Simulation summary

cubic BP, As dopant on a B site, q = +1, spin S = 1/2 by PBEsol (partly with r2SCAN force constants) + T-matrix (remark: not checked against measurements; leaves out scattering by the defect's spin or reorientation; from a small supercell, whose images affect the defect strongly) -> phonon frequency at the scattering resonance 3.8 THz
gas-phase reaction IrCp(CO)(thf) → IrCp(CO) + THF, thf: tetrahydrofuran by a collision-limit estimate on CCSD(T)//PBE0-D3(BJ) (remark: not checked against measurements; a ground state's spin is unsure) -> log10 of the upper limit to the high-pressure-limit rate constant (s⁻¹) at 200 °C 6.4, log10 of the upper limit to the high-pressure-limit rate constant (s⁻¹) at 300 °C 8.7, log10 of the upper limit to the high-pressure-limit rate constant (s⁻¹) at 400 °C 10.3
amorphous HfO$_{2}$ with 6.7 OH/nm², reaction O-H* + HfCp2Me2 → O-Hf(C5H5)2Me* + CH4 (HfCp2Me2 = bis(cyclopentadienyl)dimethylhafnium) at a full inhibitor layer of aniline (bound by aniline + OH* → C6H6N* + H2O; 4.2 per nm²), less one molecule per cell,, surface cell area 1.19 nm² by HSE06-D3(BJ)//r2SCAN+rVV10 (remark: not checked against measurements; a surface atom is drawn up, over an unknown barrier; one patch of a glass that a learned potential made) -> ΔE, separated reactants → adsorbed products -0.47 eV, overall reaction energy, separated reactants to separated products -0.59 eV
amorphous In2O3, O atom (bonded to 3 In; 3.34 Å from the defect) at an O vacancy (charge +2; the missing O was bonded to 3 In; nearest metals In at 2.2 Å, In at 2.6 Å, In at 2.7 Å, In at 3.4 Å and In at 3.7 Å) by r2SCAN (remark: not checked against measurements; a learned potential made the glass; includes a lasting rearrangement of the glass; without the cell's charged background, about 0.2 eV higher per unit of positive charge; with the core hole its sign may differ) -> initial-state chemical shift of the O 1s binding energy from its mean in the defect-free film 0.25 eV, initial-state contribution to the O 1s binding energy shift, referenced to the same atom with no defect present 0.34 eV
2H-MoS2 (space group P63/mmc), Cl on S's site next to interstitial H, 2H polytype, at the measured lattice, charge 0, Cs symmetry by PBEsol -> hydrogen–molybdenum bond distance in the defect center 1.641 Å
Ta in place of one Al atom in the top plane of the Al/Rh-terminated RhAl(110) surface by r2SCAN+rVV10 on rescaled rev-vdW-DF2 geometries (remark: the same calculation in rev-vdW-DF2 missed its lab check on pure metals) -> substitutional energy of Ta at the Al site (μ_Ta and μ_Al from the pure solids) 1.41 eV, segregation energy ΔE$_{seg}$ referenced to a like site 4.3 Å beneath the surface (negative values favour this site) -0.25 eV
clean (10$\bar{1}$0) face of GaN, reaction B(C2H5)3(g) → B(C2H5)2* + C2H5* (dissociative adsorption; B(C2H5)2 goes to the N atom and C2H5 to the Ga atom) at two bonded surface atoms (bare Ga and bare N), 1.32 nm² supercell by r2SCAN+rVV10 (remark: not checked against measurements) -> adsorption energy before reaction, E(adsorbed) − E(separated) -1.64 eV, reaction energy ΔE, separated reactants → product -2.73 eV
TiSi$_{2}$ (space group Fddd), mode I cleavage on (001), structure type C54, axis convention c > a > b, cut across a 2.13 Å interlayer gap, each face ending in both Ti and Si atoms by r2SCAN -> unrelaxed E$_{sep}$ (opening δ = 0.15 Å) 0.165 J m-2, unrelaxed E$_{sep}$ (opening δ = 0.3 Å) 0.563 J m-2, unrelaxed E$_{sep}$ (opening δ = 0.45 Å) 1.070 J m-2, unrelaxed E$_{sep}$ (opening δ = 0.51 Å) 1.284 J m-2, unrelaxed E$_{sep}$ (opening δ = 0.6 Å) 1.603 J m-2, unrelaxed E$_{sep}$ (opening δ = 0.8 Å) 2.253 J m-2
Si at the coincidence interface of Cu(111) with N-terminated WC-type TaN(0001), one solute atom per 0.66 nm², matched at 4:3 surface cells, rotated by 30°, TaN strained by -0.6% and -0.6% by r2SCAN (remark: this method missed its lab check; an idealized interface, with no sites tried inside the TaN; the fracture surfaces are metastable) -> Rice-Wang ΔW$_{sep}$ per solute, solute retained on the cleaved TaN surface (< 0 embrittling) -0.83 eV, change in Griffith work of interfacial separation due to the solute, per unit area, solute on the TaN free surface after cleavage -0.20 J m-2
Al$_{4}$Ca (space group I4/mmm), Ca–vacancy pair on the Al sublattice by r2SCAN (remark: this method missed its lab check on diffusion in compounds) -> migration barrier perpendicular to the c axis 1.48 eV, activation energy for diffusion in the basal plane (formation + migration), stoichiometric crystal at 300 °C 3.60 eV, in-plane (basal) migration barrier E$_{m}$ (reference: lowest metastable intermediate on the path) 1.32 eV, activation energy for migration along [001] 2.37 eV, Q∥c (formation plus migration), stoichiometric crystal at 300 °C 4.49 eV
gaseous In(OAc)3⁺, doublet, rearranged, cation of: tris(acetato)indium by ωB97X-D3(BJ) -> q$_{Hirshfeld}$(In) 0.86 e, Hirshfeld spin on In 0.00
aqueous cleavage of the Si-Si bond of SiH3-SiH3 (a cluster model of silicon) by F⁻ with NH4⁺, associative route in 1 M pre-associated etchant with 3 extra explicit solvent waters, an alternative to the lowest-lying route located by LC-ωPBE-D3(BJ)/SMD//B3LYP-D4 (remark: this method missed its lab check; rough, as a constrained structure stands in for a saddle) -> effective activation Gibbs energy at 25 °C (maximum rise above the lowest preceding minimum, reactants included) 117.3 kJ mol⁻¹
CaIrSn$_{2}$ (space group Cmcm), crystal structure from r2SCAN, cell edges a, c, b in order of increasing length by LAK + Boltzmann transport with a constant mean free path (remark: the same calculation in r2SCAN missed its lab check) -> ordinary low-field Hall coefficient R$_{H}$ for B ∥ a at 295 K (negative for electrons) 0.718 ×10⁻¹⁰ m³/C, ordinary R$_{H}$ (B ∥ b, B → 0, 295 K) 7.75 ×10⁻¹⁰ m³/C, ordinary part of the weak-field Hall coefficient at 295 K for H//c (R$_{H}$ < 0 if electron-like) 2.35 ×10⁻¹⁰ m³/C, direction-averaged ordinary low-field Hall coefficient R$_{H}$ at 295 K (negative for electrons) 3.60 ×10⁻¹⁰ m³/C
electron-impact ion-pair formation from gas-phase PHCl$_{2}$ giving PCl$_{2}$⁺ and H⁻ by ωB97M-V//ωB97X-D3(BJ) (remark: not checked against measurements) -> thermodynamic threshold (T = 0 K) 10.80 eV
decomposition of surface-bound CH$_{2}$C(C)O to surface-bound CHC(C)O and hydrogen adatom on Rh(211) by r2SCAN+rVV10//rev-vdW-DF2 (remark: not checked against measurements; the slab's lower magnetic state isn't used) -> Δ$_{r}$E for separately adsorbed species 0.09 eV
gas-phase reaction [Sn(NMe2)2]2 → 2 Sn(NMe2)2 by ωB97M(2)//PBE0-D3(BJ) (remark: not checked against measurements) -> ΔH$_{diss}$ at 298 K 136.0 kJ mol⁻¹
atomic B on the ferromagnetic Co(0001) surface, most favorable site, 2.1 B atoms nm⁻² by r2SCAN+rVV10 on rescaled rev-vdW-DF2 geometries (remark: the same calculation in rev-vdW-DF2 missed its lab check on pure metals) -> E$_{ads}$(B) vs. BH$_{3}$(g) − 3/2 H$_{2}$(g) (exothermic if < 0) -0.05 eV
amorphous SiO$_{2}$ with 4.1 OH/nm², band of the bend of OH bonded to Si (mixed with the Si-O stretch of OH bonded to Si; motion of the slab's own bonds; the lower in wavenumber of 2 such; one mode per cell) at the reacting site before the step O-SiHCl2* + H2O → O-SiHCl(OH)* + HCl (earlier: SiHCl3 binds at O-H and loses Cl as HCl), 1.5 nm² surface cell by r2SCAN+rVV10 (remark: such values missed their lab check in r2SCAN+rVV10; one small patch, and a learned potential made the glass) -> harmonic normal-mode frequency 1062 cm-1
gas-phase reaction SeH(OMe) → SeH2 + HCHO by transition-state theory on r2SCAN-D4//ωB97M-V (remark: not checked against measurements) -> log10 of the first-order rate coefficient at the high-pressure limit, in s⁻¹, at 200 °C -12.6, log10 of the first-order rate coefficient at the high-pressure limit, in s⁻¹, at 300 °C -8.2, log10 of the first-order rate coefficient at the high-pressure limit, in s⁻¹, at 400 °C -5.1
HfSiO$_{4}$ (space group I4$_{1}$/amd), Ga dopant on a Si site by DD-RSH-CAM (remark: this charge state isn't settled) -> nearest-neighbour Ga–O distance, charge state -3 1.80 Å, off-center distance of the Ga dopant, charge state -3 0.93 Å
amorphous TiO$_{2}$ with 4.1 OH/nm², reaction O-H* + MoF6 → O-MoF5* + HF (with that O pulled off the surface in the product's settled form), surface cell area 1.46 nm² by ωB97M-V//r2SCAN+rVV10 (remark: r2SCAN+rVV10 missed its lab check on barriers; a higher saddle may lie on the way; an unconfirmed saddle; one patch of a glass that a learned potential made) -> E$_{a}$ from the adsorbed state 0.64 eV, ΔE‡ relative to the separated reactants -0.33 eV
Si(100)-(2×1), with one Cl on each dimer atom, etch step (*Ge)2(*GeCl)SiCl + Cl(g) → (*Ge)2SiCl2 + *GeCl• (Cl• breaking the Si-Ge dimer bond, from the Si side; Ge in place of three of the site's Si neighbours), 1.18 nm² cell by r2SCAN+rVV10 (remark: this method missed its lab check on barriers; a structure isn't fully relaxed; its electronic state is in doubt; other bonds change too; semilocal DFT tends to lower or remove radicals' barriers; the etchant has already bound at the start; the saddle may be that of another motion) -> energy barrier referenced to an intermediate 0.36 eV
Si-O scission by F⁻ (aqueous, HSQ cluster model SiH(OSiH$_{3}$)$_{2}$-OSiH$_{3}$), 1 M etchant, 3 more waters treated explicitly, associative channel by ωB97M-V/SMD//B3LYP-D4 (remark: this method missed its lab check; the change with temperature is unreliable) -> effective activation Gibbs energy at 80 °C (maximum rise above the lowest preceding minimum, reactants included) 79.5 kJ mol⁻¹, log10 of the Eyring rate constant per bond (s⁻¹) at 80 °C and 1 M etchant 1.1
4H-SiC (space group P6$_{3}$mc), S dopant on a C site, ground-state configuration in each charge state by r2SCAN (remark: not checked against measurements) -> lowest eigenvalue of the elastic dipole tensor in charge state +1, with the Fermi level at the VBM (positive for lattice expansion) 10.8 eV, intermediate principal component of the defect elastic dipole in charge state +1, Fermi energy at the valence-band maximum, positive for a defect that expands the host 15.8 eV, elastic dipole tensor, max. principal value (q = +1, E$_{F}$ at VBM, > 0 for expansion) 17.4 eV